When Sn<sub>2</sub>Pd<sub>5</sub>Mn<sub>3</sub> (space group R-3m) is calculated with r2SCAN, the maximum atomic magnetic moment μ<sub>max</sub> is 4.20 Bohr magnetons, the saturation magnetisation μ_0M_s is 0.00 T, the magnitude of the spin polarization at the Fermi level is 0.00 % and the magnetic energy difference ΔE = E<sub>other</sub> − E<sub>FM</sub> (lowest-energy other order) is -28 meV per magnetic atom.

We ran r2SCAN on the (110) surface plane of PtCoTi (space group P4/nmm) and found that its surface energy is 1.80 J/m².